When Ni2Co5CuAl8 (Amm2, #38) is calculated with BEEF-vdW, the near-Fermi-level density of states (DOS, window half-width ≈ 0.4 eV) is 0.495 states/eV per atom, the spin polarization around the Fermi energy is 6.19 % and the maximum spin magnetic moment on a single atom is 0.515 μB.
When the LaZnPO (100) surface (P4/nmm, #129) (6.0 Å film) is calculated with r²SCAN+rVV10, the CBM depth below vacuum is 3.04 eV.
We ran LDA on the V4ZnGeC2 (11-20) surface (P-6m2, #187) (7.3 Å film) and found that its theoretical electronic band gap is 0.00 eV.
When a neutral cesium vacancy defect (Vac(Cs)) (site 1 of 2) in cesium nickel fluoride (R3m, #160) (30-atom cell) is calculated with DD-r²SCANH (remark: doubtful), the theoretical width of the largest electronic gap close to E_F is 4.882 eV.